{"formula": "trigonal SrZn2As2(0001)/rhombohedral Bi2Se3(0001) heterojunction", "xc": "r²SCAN+rVV10 with HSE06 band edges", "valence offset (film less substrate) [eV]": 1.13, "conduction offset (film less substrate) [eV]": 2.00}
{"formula": "orthorhombic SrCO3(101)/triclinic HfZrO4(001) [baddeleyite (001)] heterojunction, coincidence cell 2", "xc": "r²SCAN+rVV10 with HSE06 band edges", "valence offset (film less substrate) [eV]": -0.105, "conduction offset (film less substrate) [eV]": 0.929}
{"formula": "tetragonal CdSnP2(110)/cubic Ge(110) heterojunction", "xc": "r²SCAN+rVV10 with HSE06 band edges", "valence offset (film less substrate) [eV]": -0.843, "conduction offset (film less substrate) [eV]": -0.314}
{"formula": "vacancy-ordered double perovskite Cs2ZrCl6(111)/rhombohedral RbLaO2(0001) heterojunction", "xc": "r²SCAN+rVV10 with HSE06 band edges", "valence offset (film less substrate) [eV]": -3.76, "conduction offset (film less substrate) [eV]": -3.58}
{"formula": "Fm-3m CsF(110) on I-42d CuGaS2(110)", "xc": "r²SCAN+rVV10 with HSE06 band edges", "valence offset (film less substrate) [eV]": -2.74, "conduction offset (film less substrate) [eV]": 2.43}
{"formula": "cubic TbNiSb(100)/cubic AgCl(100) heterojunction", "xc": "r²SCAN+rVV10 with HSE06 band edges", "remark": "4f levels left out", "valence offset (film less substrate) [eV]": 0.721, "conduction offset (film less substrate) [eV]": -1.19}
{"formula": "I4/mcm AgAuF4(100) on P63mc ZnO(11-20)", "xc": "r²SCAN+rVV10 with HSE06 band edges", "valence offset (film less substrate) [eV]": -0.596, "conduction offset (film less substrate) [eV]": -0.816}
{"formula": "hexagonal BaNiO3(10-10)/trigonal SrMg2Sb2(10-11) heterojunction, coincidence cell 2", "xc": "r²SCAN+rVV10 with HSE06 band edges", "valence offset (film less substrate) [eV]": -2.88, "conduction offset (film less substrate) [eV]": -0.980}
{"formula": "Fm-3m Cs2PbCl6(100) on P4/nmm WO3(001)", "xc": "r²SCAN+rVV10 with HSE06 band edges", "valence offset (film less substrate) [eV]": 1.14, "conduction offset (film less substrate) [eV]": 1.90}
{"formula": "monoclinic V2Se9(110)/cubic CoAl2O4(100) heterojunction", "xc": "r²SCAN+rVV10 with HSE06 band edges", "valence offset (film less substrate) [eV]": 2.12, "conduction offset (film less substrate) [eV]": -1.43}
{"formula": "hexagonal MoTe2(0001)/trigonal MgCl2(0001) heterojunction", "xc": "r²SCAN+rVV10 with HSE06 band edges", "valence offset (film less substrate) [eV]": 3.89, "conduction offset (film less substrate) [eV]": -1.90}
{"formula": "P4/nmm BiOBr(001) on I41/amd In2S3(001)", "xc": "r²SCAN+rVV10 with HSE06 band edges", "valence offset (film less substrate) [eV]": -1.52, "conduction offset (film less substrate) [eV]": -0.659}